LDA run on Fe2NiNO in I4mm, (110) surface, 5.9 Å film finished: work function = 4.58 eV